{"compound": "V_O defect in the vicinity of the polar-face 4H-SiC/nitrided SiO2 interface", "system": "nitrided SiO2/4H-SiC(000-1) interface 2 (C face), 4.3 Å into the a-SiO2, site coordinated by 2 Si", "method": "HISS", "remark": "one site in one model; one charge is only metastable; the same calculation in HSE06 missed its lab check", "position of the +1/0 charge transition level relative to the valence-band maximum of 4H-SiC [eV]": -0.32}